Calculated properties

r2SCAN+rVV10 predicts that 4H-SiC(11-20) dosed from the pristine state to 7.5 adsorbed HBr per nm² (A = 1.07 nm² per surface cell) (remark: from a provisional projection) has a mean H-C ICOHP for added H bonded to 1 C of -8.03 eV and an ICOBI-derived mean bond order of H–C bonds formed by added H having 1 C in the first coordination shell of 0.86.